Relaxed structures from a DFT study of Ag on Si's site at the Frank partial of interstitial type in Si (Fd-3m)

They can include metastable forms and reference structures, such as a clean host or a free molecule. Learned potentials proposed many of the starting structures, and made any amorphous part.

The defect in the dipole's cell (AgSi623, charge -1), relaxed in r2SCAN:
624
Lattice="20.0514 -20.3168 -0.0005 20.2121 20.3168 -0.0013 0 0 15.3992" pbc="T T T"
Si 25.359 -12.39 0.018
Si 18.64 -9.753 0.027
Si 14.128 -6.776 0.049
Si 25.554 6.783 0.037
Si 18.796 9.02 0.041
Si 25.561 9.175 -0.001
Si 21.042 9.771 0.017
Si 14.338 12.404 0.022
Si 25.369 -10.046 0.072
Si 27.657 -9.518 0.113
Si 20.894 -9.015 0.062
Si 27.654 -7.135 0.129
Si 20.916 -6.664 0.099
Si 29.918 -6.552 0.138
Si 23.197 -5.976 0.116
Si 16.366 -5.905 0.096
Si 16.377 -3.523 0.138
Si 11.795 -2.811 0.129
Si 18.658 -2.746 0.147
Si 21.032 2.744 0.134
Si 27.893 2.824 0.116
Si 23.309 3.527 0.119
Si 16.452 3.601 0.149
Si 23.321 5.908 0.066
Si 16.495 5.978 0.106
Si 9.782 6.562 0.134
Si 18.772 6.668 0.082
Si 12.046 7.145 0.124
Si 12.052 9.528 0.111
Si 14.331 10.059 0.063
Si 29.936 -4.154 0.179
Si 23.24 -3.6 0.152
Si 25.527 -2.888 0.175
Si 18.707 -0.374 0.205
Si 20.983 0.371 0.201
Si 14.164 2.898 0.181
Si 9.762 4.165 0.178
Si 25.518 -0.466 0.284
Si 14.172 0.478 0.301
Si 11.912 -0.294 0.433
Si 27.777 0.305 0.425
Si 8.303 -1.34 1.471
Si 31.391 1.352 1.465
Si 6.015 -1.136 1.593
Si 33.738 -1.112 1.644
Si 5.957 1.125 1.649
Si 33.679 1.149 1.586
Si 19.749 -19.149 1.725
Si 35.849 -1.941 1.727
Si 3.848 1.957 1.727
Si 37.815 1.982 1.716
Si 22.09 18.35 1.723
Si 19.943 19.158 1.733
Si 17.562 -15.993 1.814
Si 19.759 -15.207 1.823
Si 6.383 -4.77 1.838
Si 8.501 -3.636 1.842
Si 31.187 3.648 1.83
Si 33.305 4.781 1.825
Si 19.936 15.219 1.847
Si 22.131 16.009 1.83
Si 24.125 -16.06 1.856
Si 26.45 -13.251 1.939
Si 13.074 -13.21 1.853
Si 19.754 -12.876 1.852
Si 15.258 -12.235 1.866
Si 21.989 -12.145 1.912
Si 15.259 -9.879 1.922
Si 10.773 -9.58 1.873
Si 10.846 -7.2 1.888
Si 33.332 -4.727 1.894
Si 35.627 -4.241 1.863
Si 6.369 4.74 1.891
Si 28.828 7.206 1.877
Si 22.187 9.028 1.946
Si 28.86 9.585 1.878
Si 24.412 9.886 1.923
Si 17.705 12.157 1.918
Si 24.425 12.244 1.885
Si 19.938 12.887 1.894
Si 26.607 13.221 1.864
Si 13.253 13.264 1.945
Si 28.752 -10.437 2.034
Si 21.994 -9.81 1.996
Si 24.278 -9.188 2.004
Si 17.496 -9.036 1.962
Si 31.002 -7.487 2.046
Si 24.301 -6.824 2.039
Si 17.512 -6.674 2.02
Si 12.971 -6.036 1.977
Si 19.776 -5.898 2.034
Si 12.963 -3.6 2.042
Si 26.722 3.604 2.031
Si 19.912 5.888 2.01
Si 26.709 6.042 1.965
Si 22.173 6.666 1.988
Si 15.389 6.828 2.027
Si 8.7 7.499 2.042
Si 15.414 9.192 1.99
Si 17.686 9.821 1.963
Si 10.964 10.449 2.034
Si 26.583 -6.204 2.058
Si 26.62 -3.795 2.091
Si 19.808 -3.533 2.069
Si 28.899 -3.148 2.139
Si 15.229 -2.754 2.075
Si 22.095 -2.798 2.082
Si 22.121 -0.42 2.134
Si 17.57 0.41 2.14
Si 24.463 2.743 2.051
Si 17.594 2.789 2.077
Si 10.793 3.158 2.14
Si 19.88 3.523 2.055
Si 13.071 3.805 2.092
Si 13.109 6.212 2.054
Si 15.303 -0.352 2.194
Si 24.387 0.346 2.182
Si 28.813 -0.709 2.424
Si 10.878 0.72 2.43
Si 8.827 -0.07 3.334
Si 30.865 0.081 3.328
Si 5.041 -1.93 3.54
Si 34.654 1.939 3.533
Si 32.539 -1.583 3.566
Si 2.888 -1.162 3.639
Si 36.81 1.174 3.632
Si 7.155 1.596 3.57
Si 20.768 -18.359 3.652
Si 20.848 -16.024 3.729
Si 16.463 -15.23 3.745
Si 36.846 -1.139 3.652
Si 2.855 1.149 3.652
Si 34.507 4.228 3.741
Si 18.933 18.36 3.667
Si 23.057 -15.264 3.782
Si 23.091 -12.95 3.828
Si 16.423 -12.91 3.786
Si 18.643 -12.119 3.778
Si 11.904 -10.242 3.795
Si 14.046 -9.175 3.818
Si 9.7 -6.545 3.804
Si 5.182 -4.219 3.754
Si 9.725 -4.154 3.789
Si 32.248 -3.868 3.816
Si 7.448 3.882 3.816
Si 29.96 4.16 3.778
Si 29.974 6.55 3.792
Si 32.104 7.712 3.778
Si 27.729 10.244 3.812
Si 21.047 12.112 3.823
Si 27.778 12.609 3.794
Si 23.259 12.92 3.806
Si 16.615 12.963 3.84
Si 23.225 15.242 3.762
Si 16.645 15.277 3.792
Si 18.861 16.017 3.768
Si 25.37 -12.392 3.863
Si 25.396 -10.05 3.911
Si 18.616 -9.785 3.9
Si 20.877 -9.033 3.943
Si 14.122 -6.785 3.9
Si 23.322 5.906 3.917
Si 18.772 6.668 3.932
Si 25.555 6.783 3.889
Si 18.796 9.02 3.891
Si 25.57 9.176 3.85
Si 21.042 9.771 3.868
Si 14.324 10.06 3.911
Si 14.337 12.404 3.871
Si 27.675 -9.519 3.953
Si 27.655 -7.136 3.978
Si 20.91 -6.682 3.959
Si 29.918 -6.551 3.987
Si 23.191 -5.986 3.971
Si 16.373 -5.948 3.968
Si 29.937 -4.154 4.029
Si 16.382 -3.552 3.997
Si 23.237 -3.609 4.005
Si 25.523 -2.893 4.026
Si 11.797 -2.816 3.976
Si 18.659 -2.765 4.005
Si 21.031 2.74 3.984
Si 27.89 2.822 3.966
Si 14.165 2.893 4.024
Si 23.309 3.525 3.97
Si 16.451 3.601 3.997
Si 9.759 4.166 4.029
Si 16.494 5.978 3.955
Si 9.78 6.563 3.984
Si 12.043 7.147 3.974
Si 12.041 9.529 3.958
Si 25.515 -0.47 4.134
Si 18.707 -0.387 4.058
Si 20.981 0.366 4.052
Si 14.174 0.47 4.14
Si 11.913 -0.297 4.28
Si 27.775 0.303 4.275
Si 8.302 -1.341 5.321
Si 31.391 1.35 5.315
Si 6.015 -1.136 5.443
Si 33.679 1.151 5.438
Si 33.738 -1.111 5.497
Si 5.955 1.126 5.5
Si 19.752 -19.138 5.583
Si 35.849 -1.939 5.58
Si 3.846 1.958 5.579
Si 37.815 1.986 5.566
Si 22.09 18.352 5.574
Si 19.944 19.166 5.588
Si 24.122 -16.06 5.709
Si 17.565 -15.988 5.664
Si 19.775 -15.241 5.651
Si 13.059 -13.219 5.7
Si 19.792 -12.926 5.66
Si 15.232 -12.245 5.708
Si 15.162 -9.893 5.735
Si 10.792 -9.58 5.739
Si 10.847 -7.2 5.739
Si 6.385 -4.77 5.689
Si 33.332 -4.726 5.745
Si 35.627 -4.239 5.714
Si 8.503 -3.637 5.691
Si 31.183 3.645 5.68
Si 6.366 4.741 5.743
Si 33.298 4.776 5.676
Si 28.832 7.207 5.731
Si 28.873 9.587 5.738
Si 24.426 12.244 5.735
Si 19.937 12.886 5.744
Si 26.609 13.22 5.715
Si 19.936 15.218 5.698
Si 22.13 16.01 5.681
Si 26.448 -13.25 5.792
Si 22.009 -12.144 5.751
Si 17.364 -9.151 5.792
Si 24.309 -9.194 5.833
Si 12.969 -6.037 5.827
Si 26.712 6.042 5.817
Si 22.173 6.666 5.838
Si 22.189 9.029 5.795
Si 15.41 9.192 5.838
Si 17.683 9.82 5.812
Si 24.415 9.886 5.773
Si 17.704 12.157 5.768
Si 13.253 13.264 5.795
Si 28.749 -10.437 5.887
Si 22.04 -9.81 5.854
Si 31.001 -7.487 5.896
Si 17.512 -6.764 5.905
Si 24.304 -6.829 5.891
Si 26.583 -6.203 5.908
Si 19.77 -5.946 5.905
Si 26.623 -3.795 5.941
Si 12.963 -3.6 5.891
Si 19.803 -3.568 5.926
Si 22.09 -2.811 5.935
Si 15.225 -2.743 5.915
Si 24.463 2.74 5.901
Si 17.593 2.791 5.925
Si 19.88 3.524 5.904
Si 26.723 3.604 5.883
Si 13.071 3.801 5.939
Si 19.912 5.889 5.86
Si 13.108 6.209 5.902
Si 15.388 6.827 5.876
Si 8.699 7.499 5.894
Si 10.961 10.449 5.886
Si 28.9 -3.146 5.989
Si 22.117 -0.429 5.984
Si 15.302 -0.347 6.037
Si 24.384 0.342 6.032
Si 17.569 0.413 5.986
Si 10.793 3.157 5.989
Si 28.814 -0.706 6.275
Si 10.879 0.718 6.278
Si 8.828 -0.07 7.183
Si 30.866 0.084 7.18
Si 5.037 -1.925 7.39
Si 32.539 -1.582 7.417
Si 7.157 1.597 7.42
Si 34.658 1.949 7.382
Si 20.763 -18.331 7.515
Si 18.674 -12.078 7.489
Si 2.883 -1.154 7.489
Si 36.847 -1.134 7.503
Si 2.847 1.16 7.504
Si 36.813 1.181 7.484
Si 18.932 18.36 7.517
Si 20.835 -15.987 7.6
Si 23.055 -15.257 7.636
Si 16.468 -15.198 7.588
Si 16.456 -12.865 7.609
Si 5.181 -4.215 7.604
Si 9.725 -4.154 7.639
Si 29.963 4.166 7.631
Si 34.515 4.241 7.588
Si 29.984 6.556 7.646
Si 32.117 7.72 7.636
Si 27.779 12.61 7.645
Si 23.225 15.243 7.612
Si 16.645 15.277 7.642
Si 18.86 16.018 7.618
Si 23.087 -12.944 7.682
Si 25.367 -12.39 7.719
Si 11.938 -10.233 7.668
Ag 18.683 -9.674 7.746
Si 14.093 -9.167 7.71
Si 9.701 -6.545 7.655
Si 32.249 -3.867 7.666
Si 7.448 3.882 7.666
Si 25.556 6.783 7.739
Si 18.795 9.02 7.739
Si 25.571 9.176 7.701
Si 21.042 9.771 7.717
Si 27.729 10.245 7.664
Si 21.048 12.112 7.673
Si 14.336 12.404 7.721
Si 23.26 12.921 7.655
Si 16.615 12.963 7.69
Si 25.388 -10.046 7.769
Si 27.669 -9.519 7.81
Si 21.02 -9.07 7.83
Si 27.656 -7.135 7.828
Si 14.123 -6.776 7.75
Si 20.93 -6.72 7.822
Si 29.919 -6.551 7.836
Si 23.194 -5.977 7.821
Si 16.362 -5.913 7.799
Si 16.376 -3.532 7.83
Si 11.797 -2.815 7.826
Si 18.656 -2.754 7.845
Si 21.032 2.742 7.832
Si 27.895 2.826 7.817
Si 23.31 3.526 7.819
Si 16.45 3.601 7.846
Si 23.323 5.907 7.766
Si 16.494 5.978 7.804
Si 9.78 6.563 7.835
Si 18.771 6.668 7.781
Si 12.043 7.145 7.824
Si 12.042 9.528 7.808
Si 14.324 10.059 7.761
Si 29.937 -4.153 7.879
Si 23.248 -3.601 7.855
Si 25.531 -2.884 7.875
Si 18.707 -0.38 7.902
Si 20.982 0.369 7.9
Si 14.164 2.894 7.873
Si 9.76 4.166 7.879
Si 25.52 -0.464 7.983
Si 14.174 0.472 7.988
Si 11.914 -0.297 8.129
Si 27.778 0.309 8.124
Si 8.302 -1.34 9.171
Si 31.395 1.359 9.164
Si 6.015 -1.135 9.293
Si 33.74 -1.106 9.345
Si 5.956 1.127 9.35
Si 33.682 1.156 9.286
Si 19.748 -19.136 9.433
Si 35.849 -1.939 9.428
Si 3.848 1.961 9.43
Si 37.819 2.006 9.413
Si 22.089 18.355 9.423
Si 19.943 19.167 9.437
Si 17.567 -15.963 9.506
Si 19.751 -15.134 9.505
Si 13.102 -13.188 9.548
Si 19.739 -12.774 9.498
Si 6.384 -4.768 9.539
Si 8.503 -3.636 9.541
Si 31.195 3.658 9.529
Si 33.313 4.799 9.523
Si 19.936 15.219 9.547
Si 22.13 16.012 9.53
Si 24.121 -16.057 9.56
Si 26.448 -13.249 9.644
Si 15.287 -12.187 9.552
Si 22.001 -12.124 9.607
Si 15.273 -9.824 9.64
Si 10.792 -9.579 9.593
Si 10.849 -7.199 9.59
Si 33.332 -4.726 9.595
Si 35.627 -4.239 9.563
Si 6.366 4.742 9.595
Si 28.834 7.209 9.581
Si 22.189 9.029 9.645
Si 28.874 9.588 9.589
Si 24.415 9.887 9.622
Si 17.704 12.157 9.617
Si 24.426 12.245 9.584
Si 19.937 12.887 9.594
Si 26.609 13.222 9.565
Si 13.253 13.264 9.646
Si 28.749 -10.437 9.741
Si 22.114 -9.794 9.72
Si 24.363 -9.18 9.733
Si 17.449 -8.896 9.678
Si 31.002 -7.487 9.746
Si 24.319 -6.817 9.738
Si 12.97 -6.033 9.68
Si 19.769 -5.893 9.726
Si 12.963 -3.596 9.743
Si 26.725 3.607 9.732
Si 19.912 5.89 9.709
Si 26.714 6.044 9.667
Si 22.173 6.666 9.687
Si 15.388 6.827 9.725
Si 8.7 7.499 9.746
Si 15.41 9.191 9.688
Si 17.683 9.82 9.661
Si 10.961 10.449 9.738
Si 17.478 -6.591 9.768
Si 26.594 -6.194 9.759
Si 26.629 -3.788 9.79
Si 19.813 -3.53 9.766
Si 28.905 -3.142 9.839
Si 22.099 -2.791 9.779
Si 15.225 -2.739 9.765
Si 22.124 -0.415 9.833
Si 17.569 0.415 9.834
Si 24.466 2.746 9.751
Si 17.594 2.793 9.774
Si 10.793 3.157 9.839
Si 19.881 3.525 9.753
Si 13.071 3.801 9.789
Si 13.108 6.209 9.752
Si 15.301 -0.344 9.886
Si 24.389 0.35 9.881
Si 28.817 -0.703 10.123
Si 10.88 0.718 10.128
Si 8.828 -0.07 11.033
Si 30.868 0.089 11.027
Si 5.034 -1.922 11.239
Si 34.657 1.95 11.233
Si 32.539 -1.579 11.264
Si 2.88 -1.149 11.338
Si 36.848 -1.13 11.349
Si 36.814 1.186 11.327
Si 7.157 1.597 11.27
Si 20.758 -18.314 11.354
Si 20.824 -15.963 11.431
Si 16.47 -15.207 11.441
Si 2.841 1.167 11.352
Si 34.516 4.241 11.438
Si 18.932 18.361 11.366
Si 23.051 -15.255 11.486
Si 16.437 -12.883 11.475
Si 23.08 -12.943 11.529
Si 18.641 -12.047 11.463
Si 11.933 -10.23 11.524
Si 18.623 -9.705 11.543
Si 9.701 -6.544 11.505
Si 5.179 -4.212 11.453
Si 9.725 -4.153 11.49
Si 32.25 -3.864 11.516
Si 7.448 3.882 11.517
Si 29.968 4.167 11.478
Si 29.991 6.558 11.492
Si 32.127 7.724 11.478
Si 27.729 10.246 11.514
Si 21.048 12.112 11.522
Si 27.778 12.611 11.495
Si 23.259 12.921 11.504
Si 16.615 12.963 11.539
Si 23.224 15.244 11.46
Si 16.645 15.277 11.491
Si 18.86 16.018 11.467
Si 25.363 -12.388 11.569
Si 25.422 -10.047 11.644
Si 14.087 -9.16 11.554
Si 20.897 -9.007 11.595
Si 14.125 -6.764 11.606
Si 20.921 -6.657 11.646
Si 23.323 5.91 11.616
Si 18.772 6.668 11.63
Si 25.556 6.785 11.589
Si 18.795 9.02 11.588
Si 25.57 9.177 11.55
Si 21.041 9.77 11.565
Si 14.324 10.059 11.612
Si 14.337 12.403 11.571
Si 27.693 -9.518 11.678
Si 27.66 -7.134 11.68
Si 29.922 -6.549 11.688
Si 23.202 -5.971 11.663
Si 16.341 -5.84 11.671
Si 29.939 -4.151 11.729
Si 23.244 -3.596 11.701
Si 16.365 -3.48 11.71
Si 25.53 -2.885 11.724
Si 11.797 -2.813 11.677
Si 18.657 -2.739 11.694
Si 20.984 0.376 11.75
Si 21.034 2.747 11.683
Si 27.896 2.826 11.666
Si 14.165 2.893 11.724
Si 23.311 3.529 11.669
Si 16.451 3.601 11.696
Si 9.76 4.165 11.729
Si 16.494 5.978 11.653
Si 9.78 6.563 11.686
Si 12.044 7.145 11.675
Si 12.042 9.528 11.66
Si 25.52 -0.463 11.833
Si 18.709 -0.369 11.753
Si 14.174 0.473 11.84
Si 11.914 -0.296 11.98
Si 27.78 0.308 11.974
Si 8.301 -1.34 13.02
Si 31.394 1.356 13.015
Si 6.014 -1.135 13.142
Si 33.682 1.154 13.135
Si 33.739 -1.108 13.194
Si 5.955 1.127 13.199
Si 19.751 -19.132 13.275
Si 35.849 -1.937 13.274
Si 3.847 1.96 13.279
Si 37.815 1.993 13.265
Si 22.089 18.354 13.272
Si 19.945 19.17 13.283
Si 24.118 -16.058 13.409
Si 17.562 -15.981 13.36
Si 19.755 -15.18 13.37
Si 13.083 -13.202 13.401
Si 19.747 -12.845 13.39
Si 15.266 -12.221 13.412
Si 10.786 -9.578 13.444
Si 10.846 -7.198 13.442
Si 6.383 -4.767 13.387
Si 33.333 -4.725 13.444
Si 35.628 -4.238 13.412
Si 8.502 -3.635 13.39
Si 31.192 3.653 13.379
Si 6.364 4.741 13.444
Si 33.31 4.788 13.374
Si 28.836 7.208 13.427
Si 28.869 9.587 13.441
Si 24.425 12.245 13.433
Si 19.938 12.886 13.443
Si 26.607 13.223 13.413
Si 19.936 15.217 13.396
Si 22.13 16.012 13.379
Si 26.445 -13.25 13.492
Si 21.988 -12.136 13.456
Si 15.27 -9.864 13.463
Si 22.005 -9.801 13.522
Si 24.287 -9.182 13.547
Si 17.506 -9.012 13.501
Si 12.966 -6.03 13.53
Si 26.715 6.044 13.515
Si 22.172 6.667 13.537
Si 22.186 9.03 13.494
Si 15.412 9.191 13.538
Si 17.685 9.82 13.511
Si 24.41 9.887 13.47
Si 17.705 12.156 13.467
Si 13.254 13.265 13.496
Si 28.761 -10.438 13.601
Si 31.004 -7.487 13.597
Si 24.307 -6.818 13.585
Si 17.51 -6.65 13.561
Si 26.588 -6.2 13.607
Si 19.777 -5.885 13.576
Si 26.624 -3.792 13.639
Si 12.961 -3.591 13.596
Si 19.81 -3.522 13.615
Si 22.099 -2.791 13.629
Si 15.216 -2.712 13.632
Si 24.465 2.746 13.6
Si 17.594 2.795 13.625
Si 19.881 3.527 13.604
Si 26.725 3.607 13.581
Si 13.073 3.8 13.64
Si 19.912 5.891 13.559
Si 13.111 6.208 13.602
Si 15.39 6.826 13.576
Si 8.698 7.499 13.595
Si 10.97 10.448 13.595
Si 28.901 -3.145 13.689
Si 22.123 -0.414 13.682
Si 24.389 0.35 13.731
Si 17.568 0.419 13.687
Si 10.795 3.156 13.689
Si 15.296 -0.326 13.75
Si 28.815 -0.706 13.973
Si 10.88 0.719 13.978
Si 8.828 -0.071 14.882
Si 30.866 0.084 14.876
Si 5.037 -1.926 15.089
Si 32.538 -1.582 15.113
Si 7.157 1.595 15.119
Si 34.656 1.944 15.083
Si 20.761 -18.335 15.206
Si 2.883 -1.156 15.188
Si 36.847 -1.137 15.199
Si 2.846 1.158 15.202
Si 36.811 1.177 15.179
Si 18.932 18.359 15.211
Si 20.831 -15.992 15.289
Si 23.049 -15.257 15.335
Si 16.467 -15.222 15.295
Si 16.429 -12.9 15.333
Si 18.644 -12.092 15.335
Si 5.18 -4.215 15.303
Si 9.723 -4.151 15.34
Si 29.965 4.164 15.328
Si 34.511 4.234 15.29
Si 29.983 6.555 15.343
Si 32.118 7.718 15.33
Si 27.775 12.61 15.343
Si 23.224 15.243 15.31
Si 16.645 15.278 15.34
Si 18.861 16.017 15.315
Si 23.077 -12.943 15.38
Si 11.944 -10.235 15.362
Si 14.11 -9.17 15.395
Si 9.697 -6.542 15.354
Si 32.248 -3.867 15.365
Si 7.45 3.88 15.364
Si 27.714 10.244 15.359
Si 21.047 12.112 15.373
Si 23.259 12.92 15.354
Si 16.616 12.963 15.389
